Simulation summary

Formula; Symmetry; Functional; Remark; Result; experimental value
Au5Ag6Cu; Immm; EAM (force field); -; "shear modulus (Hill average) 36.36 GPa; Young's modulus (Hill average) 100.3 GPa; Poisson's ratio (Hill average) 0.379; longitudinal speed of sound in a polycrystal 3.617 km/s; transverse speed of sound in a polycrystal 1.595 km/s; elastic Debye temperature 210.9 K"; -
SrMg5In2; Immm; PET-OMat-S (machine-learned potential); doubtful: it relaxed to a cell whose proportions differ from the given one's by over 8%; "shear modulus (Hill average) 17.08 GPa; Young's modulus (Hill average) 43.38 GPa; Poisson's ratio (Hill average) 0.270; longitudinal speed of sound in a polycrystal 4.002 km/s; transverse speed of sound in a polycrystal 2.248 km/s; elastic Debye temperature 248.4 K"; -
ordered Ta0.5Nb1.5C; Pmn2_1; PET-MAD-S 1.6 (machine-learned potential); -; "shear modulus (Hill average) 100.4 GPa; Young's modulus (Hill average) 260.6 GPa; Poisson's ratio (Hill average) 0.298; longitudinal speed of sound in a polycrystal 6.043 km/s; transverse speed of sound in a polycrystal 3.242 km/s; elastic Debye temperature 447.1 K"; -
MgAg2SiTe4; I-42m; PET-MAD-S 1.6+D3(BJ) (machine-learned potential); -; "shear modulus (Hill average) 13.77 GPa; Young's modulus (Hill average) 37.61 GPa; elastic constant C11 56.45 GPa; elastic constant C12 41.33 GPa; elastic constant C13 41.16 GPa; elastic constant C33 58.20 GPa"; -
ordered Ta1.5Nb1.5B4; P-1; PET-MAD-S 1.6 (machine-learned potential); -; "shear modulus (Hill average) 193.7 GPa; Young's modulus (Hill average) 453.4 GPa; highest zone-centre vibration of the computed cell 752.1 cm⁻¹; energy of mixing from Ta3B4 and Nb3B4 in the Immm structure 1.436 meV/atom; Poisson's ratio (Hill average) 0.170; longitudinal speed of sound in a polycrystal 6.861 km/s"; -
Ta8Pt; Fmmm; EAM (force field); -; "shear modulus (Hill average) 62.96 GPa; Young's modulus (Hill average) 170.0 GPa; Poisson's ratio (Hill average) 0.350; longitudinal speed of sound in a polycrystal 4.014 km/s; transverse speed of sound in a polycrystal 1.930 km/s; elastic Debye temperature 246.8 K"; -
CaWO4; P2/c; GGA-PBEsol; -; "shear modulus (Hill average) 33.74 GPa; Young's modulus (Hill average) 89.06 GPa; Poisson's ratio (Hill average) 0.320; longitudinal speed of sound in a polycrystal 4.502 km/s; transverse speed of sound in a polycrystal 2.317 km/s; elastic Debye temperature 331.3 K"; "CaWO4 (I41/a): Young's modulus = 96 GPa; CaWO4 (tetragonal, I41/a): shear modulus = 37.23 GPa (293 K, Hill average of single-crystal elastic constants), Poisson's ratio = 0.293 (295 K, Hill average of measured adiabatic single-crystal elastic constants), longitudinal speed of sound = 4.553 km/s (295 K, Hill average of measured adiabatic single-crystal elastic constants), transverse speed of sound = 2.465 km/s (295 K, Hill average of single-crystal elastic constants), Debye temperature = 349.5 K (293 K, from elastic constants, Hill average of measured adiabatic single-crystal elastic constants)"
gallium monoselenide; Cm; HSE06+D3(BJ); -; "shear modulus (Hill average) 23.87 GPa; Young's modulus (Hill average) 59.05 GPa; Poisson's ratio (Hill average) 0.237"; -
Ti3Ru3Ni2Al2; Amm2; PET-OMat-S (machine-learned potential); -; "shear modulus (Hill average) 81.91 GPa; Young's modulus (Hill average) 214.1 GPa; Poisson's ratio (Hill average) 0.307; longitudinal speed of sound in a polycrystal 6.274 km/s; transverse speed of sound in a polycrystal 3.311 km/s; elastic Debye temperature 460.1 K"; -
YSc4AlN6; P3m1; GGA-PBEsol; -; "shear modulus (Hill average) 144.4 GPa; Young's modulus (Hill average) 351.6 GPa; elastic constant C11 399.6 GPa; elastic constant C12 119.5 GPa; elastic constant C13 98.50 GPa"; -
Ag3AuSn; Cm; PET-OMat-S (machine-learned potential); -; "shear modulus (Hill average) 16.40 GPa; Young's modulus (Hill average) 46.12 GPa; energy of mixing from Ag4Sn and Au4Sn in the I4/m structure -25.65 meV/atom; Poisson's ratio (Hill average) 0.406; longitudinal speed of sound in a polycrystal 3.059 km/s; transverse speed of sound in a polycrystal 1.215 km/s"; -
ordered K0.5Rb0.5UO3; Fm-3m; GGA-PBEsol; -; "shear modulus (Hill average) 70.91 GPa; Young's modulus (Hill average) 182.4 GPa; highest zone-centre vibration of the computed cell 791.9 cm⁻¹; largest spin moment on one atom 0.846 μB; energy of mixing from RbUO3 and KUO3 in the Pm-3m structure 0.436 meV/atom; Poisson's ratio (Hill average) 0.286"; -